Q: What does HSE06 give for a Nb substitutional on Hf in hafnium(IV) oxide (Pca21)?
A: The distance between Nb and its nearest neighbor O in the -4 charge state is 2.12 Å, the Nb displacement from the ideal lattice site, charge state -4 is 0.60 Å, the distance between Nb and its nearest neighbor O in the -5 charge state is 2.10 Å and the Nb displacement from the ideal lattice site, charge state -5 is 0.64 Å.

Q: What does DD-RSH-CAM give for a Nb substitutional on Ti in tetragonal lead(II) titanate?
A: The distance between Nb and its nearest neighbor O in the +1 charge state is 1.76 Å, the Nb displacement from the ideal lattice site, charge state +1 is 0.09 Å, the distance between Nb and its nearest neighbor O in the 0 charge state is 1.78 Å and the Nb displacement from the ideal lattice site, charge state 0 is 0.01 Å.